DFT results

formula & space group & system & theory & result \\
\hline
ordered Ta$_{0.25}$Nb$_{0.75}$N & P-6m2, #187 & (10-10) in-plane biaxial strain of +0.5% & LDA & DOS near E$_F$ (about ±0.2 eV) 0.194 states/eV per atom; strain energy 1.145 meV per atom; mean biaxial stress (tension positive) 3.571 GPa \\
Co$_3$Fe & Pm-3m, #221 & - & SCAN & DOS near E$_F$ (about ±0.2 eV) 0.585 states/eV per atom; mean Fermi speed 4.890 10⁵ m/s; spin polarization near the Fermi level -58.36 %; maximum site-projected spin moment 2.876 μ_B \\